First-principles data

HSE06 hybrid DFT run on sinoite (disilicon dinitride oxide), Zn_Si defect, charge -1, spin 1/2, about C1 symmetry, nucleus: N with 2 Si at 1.65 to 1.67 Å and 1 Zn at 1.93 Å, 3.02 Å from the atom with the most spin finished: isotropic ¹⁴N hyperfine coupling a = 12.1 MHz, axial ¹⁴N hyperfine coupling b (A∥ = a + 2b) = 2.89 MHz, quadrupole coupling eQVzz/h of ¹⁴N = -1.73 MHz, field-gradient asymmetry η = 0.25, net spin on the atom (in its Voronoi cell) = 0.055 electrons, net s spin on the atom (in its PAW sphere) = 0.005 electrons
RPBE//rev-vdW-DF2 run on N2 adsorbed on Si-terminated MnP-type RhSi(011) (axes b < a < c) (remark: the same calculation in rev-vdW-DF2 missed its lab check) finished: adsorption energy (negative if bound) = 0.05 eV, formation energy (against NH3(g) and H2(g)) = 1.66 eV
ωB97M-V//ωB97X-D3(BJ) run on gaseous CrOBr2, name: dibromooxochromium (remark: spin-contaminated) finished: Br 4p share of the orbital emptied by vertical ionization = 80 %, Cr 3d share of the orbital emptied by vertical ionization = 19 %, root-mean-square radius of the orbital emptied by vertical ionization = 2.1 Å
harmonic transition-state theory on rev-vdW-DF2 run on scission of surface-bound HCOOH into surface-bound HCO and OH on Mo(110) predosed with F to 7.1 atoms/nm², supercell area of 1.12 nm² (remark: this method missed its lab check on clean surfaces' barriers; the barrier may be too high, as the path starts above the reactants' lowest state; the layer rearranges into a higher form than its reference, and a lower one may exist; any barrier to entering the layer is left out) finished: log10 of the reaction probability per collision from the gas (300 °C, if the layer doesn't block it) = 0.0
harmonic transition-state theory on optB88-vdW//rev-vdW-DF2 run on the reaction SiCl3* → SiCl2* + Cl* on Ru/Si-terminated CsCl-type RuSi(110) (remark: the same calculation in rev-vdW-DF2 missed its lab check on barriers; the saddle is mainly another motion than the bond's breaking) finished: log10 of the forward rate constant in s⁻¹ (200 °C) = 4.7, log10 of the forward rate constant in s⁻¹ (300 °C) = 6.2, log10 of the forward rate constant in s⁻¹ (400 °C) = 7.3, log10 of the backward rate constant in s⁻¹ (300 °C, per site at unit coverages) = 9.3
r²SCAN+rVV10 run on (210) slab in vacuum with 16 cation layers cleaved from bulk rock-salt MgO (space group Fm-3m), zero adsorbate coverage (remark: not checked against measurements) finished: surface energy (mean of both faces) = 2.1 J/m2, energy relative to the bulk rock salt (Fm-3m) phase = 315.0 meV per cation, magnitude of the difference between its faces' vacuum levels = 0.00 eV
DFT-LDA run on 5-layer stack of MoS2 in AbA CaC AbA BcB CbC stacking, site order: bottom to top, uppercase = anion (remark: not checked against measurements) finished: spacing between the facing atomic planes of layers 1 and 2 (from the bottom) = 2.895 Å, spacing between the facing atomic planes of layers 2 and 3 (from the bottom) = 2.898 Å, spacing between the facing atomic planes of layers 3 and 4 (from the bottom) = 2.897 Å, spacing between the facing atomic planes of layers 4 and 5 (from the bottom) = 2.924 Å
DD-RSH-CAM run on rhombohedral germanium telluride, Zn_i defect (remark: a lower state may be missing; a further charge may be stable; this method missed its lab check) finished: highest stable charge = 2 e, lowest stable charge = 0.00 e
r²SCAN ΔSCF on r²SCAN+rVV10 geometries run on bare NiSi(010), in the setting Pnma, whose b is the shortest axis, surface Si atom (bonded to 4 Ni and Si, and to O of the adsorbate; 0.1 Å above the adsorbate-free surface's top heavy atom) beside adsorbed atomic O, coverage 0.89 per nm² (remark: its lab check passed, but had no case like this; the thin slab distorts; the surface is metastable, as it has a lower form; a bond of the surface opens) finished: core-level Si 2p3/2 binding energy (from the Fermi level, calibrated to one measured line) = 99.89 eV, core-level Si 2p3/2 binding-energy shift (relative to the substrate's own line) = 0.32 eV, initial-state part of the Si 2p3/2 shift (relative to the substrate's own line) = 0.19 eV, final-state (screening) part of the Si 2p3/2 shift (relative to the substrate's own line) = 0.13 eV
r²SCAN+rVV10 run on TiO2 (anatase, 16 f.u.) with 2 of the Ti sites occupied by Lu and 1 of the O sites vacant, most stable arrangement identified, P1 cell fully relaxed at 0 GPa (remark: not checked against measurements; 4f levels left out) finished: calculated band gap = 2.7 eV
r²SCAN ΔSCF run on amorphous InGaZnO4 of low density (5.53 g/cm³), In atom (with a share of the trapped electrons; neighbours O at 2.11, 2.25, 2.34 and 2.50 Å; nearest metal In at 3.25 Å; 2.19 Å from the defect) at an O vacancy (charge 0; the missing O was bonded to 1 In, 1 Ga and 1 Zn; nearest metals Zn at 2.2 Å, In at 2.2 Å, Ga at 2.6 Å, Zn at 3.2 Å and Zn at 3.3 Å) (remark: not checked against measurements; a learned potential made the glass; it may ionize in a larger cell) finished: core-level In 3d binding-energy shift (relative to its element's mean in the defect-free film) = -1.34 eV
LAK run on WCoB (Pnma), r2SCAN structure, axes b < a < c finished: ballistic conductance per area (across the (111) plane) = 0.219 ×10¹⁵ S/m²
LAK on r²SCAN geometries run on heavily Ta-doped ZnO (P6₃mc) at a doping level of 8.8×10²⁰ cm⁻³ (2.08% of Zn replaced), neutral dopants in a periodic supercell, lattice constants fixed at the undoped r2SCAN values, 3m site symmetry, without SOC (remark: the same calculation in HSE06 missed its lab check) finished: calculated change in the band gap (undoped host with as many electrons in jellium) = -0.006 eV, rise of the absorption edge (undoped host with as many electrons in jellium) = 1.136 eV, optical effective mass (undoped host with as many electrons in jellium) = 0.438 m_e, unscreened plasma energy (undoped host with as many electrons in jellium) = 1.67 eV
rev-vdW-DF2 run on AlCl3 on W(110) (remark: some starts fell apart, so it may be short-lived) finished: shortest bond from adsorbate Al to surface W = 2.69 Å, shortest bond from adsorbate Cl to surface W = 2.57 Å, longest Al-Cl bond length within the adsorbate = 2.29 Å
transition-state theory on optB88-vdW//r²SCAN+rVV10 run on amorphous Al2O3 with 7.2 OH/nm², reaction O-H* + Mo(NtBu)2(NMe2)2 → O-Mo(NtBu)2(NMe2)* + HNMe2 (Mo(NtBu)2(NMe2)2 = bis(tert-butylimido)bis(dimethylamido)molybdenum) at a full inhibitor layer of (dimethylamino)trimethylsilane (bound by SiMe3(NMe2) + H* → SiC3H9* + C2H7N; 2.7 per nm²), less one molecule per cell,, 1.11 nm² supercell, gas pressure 10 Pa (remark: not checked against measurements; from a constrained structure, not a true saddle; one patch of a glass that a learned potential made; the slab has a lower form; the true top may be higher; with estimated vibrations) finished: log10 of the reaction probability per collision (250 °C) = -4.9
HSE06-D3(BJ)//r²SCAN+rVV10 run on hydroxylated monoclinic HfO2(-111), with 2.3 terminal OH and 2.3 bridging OH per nm², reaction O-H* + Si2Cl6 → O-Si(SiCl3)Cl2* + HCl (first ligand exchange; SiCl3 = trichlorosilyl), 1.31 nm² cell (remark: not checked against measurements) finished: adsorption energy before reaction (negative if bound) = -1.98 eV, reaction energy (from the separated reactants to the separated products) = -1.83 eV, reaction energy (from the separated reactants to the adsorbed products, before desorption) = -2.49 eV, desorption energy of the gaseous product = 0.65 eV